Computed values

Formula & Symmetry & Case & Functional & Remark & Volume [Å³ per atom] \\
\hline
Ir4InLiO8 & F-43m, cubic & ε_biax = +1% in the (001) plane & PET-MAD-S 1.6 (machine-learned potential) & - & 12.1 \\
Ga2InAs2Sb & Imm2, orthorhombic & ε_biax = +2% in the (001) plane & LDA & - & 26.2 \\
Al5Ga3Sr2 & P2, monoclinic & at 2 GPa & PET-OMat-S (machine-learned potential) & - & 21.2 \\
Mn3MgLi2O8 & R-3m, rhombohedral & [0001] axis strained uniaxially by +2.4% & PBEsol & - & 9.9 \\
Zr2N2O & I4/mmm, tetragonal & - & LDA & - & 17.2 \\
Sn4Ge9Si3 & Cm, monoclinic & ε_biax = -2% in the (100) plane & TPSS & - & 24.9 \\
ReMoS3Se & Pm, monoclinic & - & r²SCAN+D3(BJ) & - & 18.3 \\
NiPt2Rh & P3m1, trigonal & - & PBEsol & - & 13.8 \\
Pd5Pt3Ge8 & Pm, monoclinic & - & PBE & - & 16.7 \\
TiZrN2 & P-6m2 & - & r2SCAN & - & 11.1 \\
Al2Zr6CO & C2/m, monoclinic & ε_biax = +1.2% in the (001) plane & SevenNet-0 (machine-learned potential) & - & 18.0 \\
BiAuSe2 & P3m1, trigonal & - & SevenNet-0 (machine-learned potential) & doubtful: it relaxed to a cell whose proportions differ from the given one's by over 8% & 30.4 \\